Computed values

formula, symmetry, case, functional, Voronoi spin population of the atom [electrons]
diamond cubic Si, Fd-3m, "Tc on Si's site, charge 0, spin 1/2, about D2d symmetry, nucleus: Si with 4 Si at 2.35 to 2.36 Å, 3.87 Å from the atom with the most spin, mean of 8 alike", DD-PBE0 on HSE06 geometries, 0.004